Simulation summary

At the HSE06 level, a tin dopant on a gallium site next to a lithium dopant on a gallium site in beta-gallium oxide [C2/m, monoclinic] (ground-state configuration in each charge state) (remark: not checked against measurements) shows an E_f(strained) − E_f(unstrained) for q = -1 at EF = E_VBM, hydrostatic ΔV/V0 = -1.5% of 141 meV, an E_f(strained) − E_f(unstrained) for q = -1 at EF = E_VBM, hydrostatic ΔV/V0 = +1.5% of -148 meV, a change in defect formation energy at -2% biaxial strain in the (001) plane for charge state -1, with the Fermi level at the VBM of 211 meV, a change in defect formation energy at +2% biaxial strain in the (001) plane for charge state -1, with the Fermi level at the VBM of -384 meV, a change in defect formation energy at -1% strain under uniaxial stress along [100], charge state -1, Fermi level at the VBM of 29 meV and a change in defect formation energy at +1% strain under uniaxial stress along [100], charge state -1, Fermi level at the VBM of -34 meV.
At the HSE06 level, interstitial oxygen next to a hafnium dopant on a silicon site in alpha-quartz silica [P3₂21, trigonal] (ground-state configuration in each charge state) (remark: depends on the cell's size; not checked against measurements) shows an E_f(strained) − E_f(unstrained) for q = -2 at EF = E_VBM, hydrostatic ΔV/V0 = -1.5% of 150 meV, an E_f(strained) − E_f(unstrained) for q = -2 at EF = E_VBM, hydrostatic ΔV/V0 = +1.5% of -147 meV, a change in defect formation energy at -2% biaxial strain in the (001) plane for charge state -2, with the Fermi level at the VBM of 514 meV, a change in defect formation energy at +2% biaxial strain in the (001) plane for charge state -2, with the Fermi level at the VBM of -527 meV, a ΔE_form (-1% strain, uniaxial stress ∥ [100], q = -2, EF at VBM, most stable orientation) of 104 meV and a ΔE_form (+1% strain, uniaxial stress ∥ [100], q = -2, EF at VBM, most stable orientation) of -172 meV.
At the HSE06 level, P on Si's site next to vanadium (V, which isn't a vacancy) on Si's site in 4H-SiC [P63mc] (in its lowest form at each charge) (remark: the pair may not be bound; not checked against measurements) shows an E_f(strained) − E_f(unstrained) for q = +2 at EF = E_VBM, hydrostatic ΔV/V0 = -1.5% of -13 meV, an E_f(strained) − E_f(unstrained) for q = +2 at EF = E_VBM, hydrostatic ΔV/V0 = +1.5% of 12 meV, a change in defect formation energy at -2% biaxial strain in the (001) plane for charge state +2, with the Fermi level at the VBM of 189 meV, a change in defect formation energy at +2% biaxial strain in the (001) plane for charge state +2, with the Fermi level at the VBM of 119 meV, a ΔE_form (-1% strain, uniaxial stress ∥ [100], q = +2, EF at VBM, most stable orientation) of 129 meV and a ΔE_form (+1% strain, uniaxial stress ∥ [100], q = +2, EF at VBM, most stable orientation) of 43 meV.
According to HSE06, Zn on Al's site next to Zr on Al's site in alpha-Al2O3 [R-3c] (in its lowest form at each charge) (remark: not checked against measurements) has a change in defect formation energy at -1.5% volumetric strain under hydrostatic deformation, charge state 0 of 391 meV, a change in defect formation energy at +1.5% volumetric strain under hydrostatic deformation, charge state 0 of -380 meV, a change in defect formation energy at -2% biaxial strain in the (001) plane for charge state 0 of 939 meV, a change in defect formation energy at +2% biaxial strain in the (001) plane for charge state 0 of -888 meV, a strain-induced shift in formation energy for the lowest-energy defect orientation, uniaxial stress along [100], -1% strain, q = 0 of 160 meV and a strain-induced shift in formation energy for the lowest-energy defect orientation, uniaxial stress along [100], +1% strain, q = 0 of -160 meV.